{"formula": "Pt in place of one Cu atom 3.7 Å below the Cu(110) surface", "xc": "r2SCAN+rVV10 on rescaled rev-vdW-DF2 geometries", "remark": "the same calculation in rev-vdW-DF2 missed its lab check on pure metals", "reaction energy ΔE for host + Pt(s) → Pt-substituted host + Cu(s) [eV]": -0.64}
{"formula": "H2O2* + Cl* -> OOH* + HCl* on Rh (111)", "xc": "harmonic transition-state theory on optB88-vdW//rev-vdW-DF2", "remark": "the same calculation in rev-vdW-DF2 missed its lab check on barriers; a bond is so stretched that an adsorbate may be little more than its pieces; only an estimate, as no saddle converged", "log10 of the backward rate constant in site⁻¹ s⁻¹ at 300 °C and unit coverages": 11.6}
{"formula": "slab model of the orthorhombic Pca21 HfO2 (111) surface (free-standing, 5 cation layers)", "case": "polarization along c, NH substituted for O on both surfaces, 2 per surface per 45 Å² cell", "xc": "one-shot HSE06 on r2SCAN+rVV10 orbitals and geometries", "remark": "this method missed its lab check; sensitive to the arrangement of H; the k-mesh can miss a band edge", "bulk-referenced ionization potential of the positively polarized surface [eV]": 6.07, "ionisation energy from the bulk band edge (polarisation's negative face) [eV]": 7.56}
{"formula": "O-transfer step from adsorbed CHCO to the Mo(321) surface, CHCO* → CHC* + O*", "xc": "r2SCAN+rVV10//rev-vdW-DF2", "remark": "not checked against measurements", "reaction energy for separately adsorbed reactants and products [eV]": -1.82}
{"formula": "amorphous Si3N4 with 4.3 NH2 and 4.3 NH per nm²", "case": "reaction Mo(CO)6 → MoC6O6(NH2)* (in which the surface's Si-N bond parts, with what it took from the surface in brackets) at a full inhibitor layer of CF3COOH (bound by CF3COOH + NH2* → C2O2F3* + NH3; 3.4 per nm²), 1.16 nm² cell, gas at 10 Pa", "xc": "transition-state theory on HSE06-D3(BJ)//r2SCAN+rVV10", "remark": "not checked against measurements; its edge-sharing tetrahedra may be unusually reactive; one patch of a glass that a learned potential made; the slab has a lower form; with estimated vibrations", "common logarithm of the net per-site reaction rate in s⁻¹ at 150 °C, competition from other reactions ignored": -22.8, "common logarithm of the net per-site reaction rate in s⁻¹ at 250 °C, competition from other reactions ignored": -18.5, "common logarithm of the net per-site reaction rate in s⁻¹ at 350 °C, competition from other reactions ignored": -15.6}
{"formula": "the reaction CHCC* → CH* + C2* on Si-terminated CoSi2(111) precovered with 16.1 Si per nm²", "case": "1.12 nm² cell", "xc": "harmonic transition-state theory on rev-vdW-DF2", "remark": "this method missed its lab check on clean surfaces' barriers; the barrier may be too high, as the path starts above the reactants' lowest state; the surface itself rearranges; the products may have a lower form, or attract", "log10 of the backward rate constant in site⁻¹ s⁻¹ at 300 °C and unit coverages": 6.5}
{"formula": "H-transfer step from adsorbed SiHCl2 to the W(110) surface, SiHCl2* → SiCl2* + H*", "xc": "harmonic transition-state theory on r2SCAN+rVV10//rev-vdW-DF2", "remark": "the same calculation in rev-vdW-DF2 missed its lab check on barriers; further bonds break past the saddle", "lg(k_fwd/s⁻¹) at 200 °C": 12.6, "lg(k_fwd/s⁻¹) at 300 °C": 12.8, "lg(k_fwd/s⁻¹) at 400 °C": 12.9, "log10 of the backward rate constant in site⁻¹ s⁻¹ at 300 °C and unit coverages": 10.4}
{"formula": "alpha-AlF3 (01-12) slab with one surplus AlF3 formula unit on the surface", "case": "reaction Al(PMe3)* + 3 F* → AlF3(PMe3)(g) at the added Al atom (originally bonded to 5 F), periodic surface cell, 1.92 nm² in area", "xc": "ωB97M-V//r2SCAN+rVV10", "remark": "not checked against measurements; a state may be metastable", "energy to desorb the etch product [eV]": 2.70}
{"formula": "Si(001)-(2×1):H surface", "case": "band of the bend of GeH bonded to B, Ge and two Si (2 modes per cell) at the reacting site after the step BH3(g) + H* → BH2* + H2(g) (at a surface Ge atom next to Ge), computational cell 2.4 nm² in area", "xc": "PBEsol", "remark": "the product may have lower forms", "mean harmonic wavenumber weighted by IR intensity [cm⁻¹]": 521}
{"formula": "an O vacancy with added N near the interface of amorphous HfO2 on amorphous In2O3", "case": "1.3 Å into the amorphous In2O3 from interface 1", "xc": "HISS", "remark": "one site in one model; one charge is only metastable; the glass itself may hold the carrier; includes a wider rearrangement of the stack; the same calculation in HSE06 missed its lab check", "(+1/0) charge transition level above the VBM of amorphous In2O3 [eV]": 3.20}
{"formula": "polar Pca2₁ phase of ZrO2 with 3.12 cat.% Y and 3.12 cat.% Nb", "case": "zero stress, single Zr30YNbO64 SQS, lowest-energy unconstrained switching path found, 32 f.u. reversed", "xc": "HSE06 on r2SCAN+rVV10 geometries", "calculated band gap (at the transition state) [eV]": 4.92}
{"formula": "amorphous InGaZnO4 of low density (5.24 g/cm³)", "case": "O atom (bonded to 1 In, 1 Ga and 2 Zn; to 1 In, 1 Ga and 1 Zn without the defect; 2.87 Å from the defect) at interstitial H (charge -1; as H on metal; nearest metals In at 1.9 Å, In at 2.1 Å, Ga at 3.1 Å, Zn at 3.3 Å and Zn at 3.5 Å)", "xc": "r2SCAN", "remark": "not checked against measurements; a learned potential made the glass; usually not the lowest form at this charge; without the cell's charged background, about 0.2 eV higher per unit of positive charge; with the core hole its sign may differ", "initial-state O 1s core-level shift (CLS) from the mean O binding energy in the defect-free film [eV]": -0.24, "O 1s BE shift (initial state only, same atom, defective minus pristine) [eV]": -0.08}